Calculations on ZrSb (P213) with HSE06 yield a theoretical band gap E_g of 0.0 eV.
Calculations on InAl7As7P (Cm) (-1.5% biaxial strain in the (100) plane) with HSE06 yield a theoretical band gap E_g of 1.9 eV.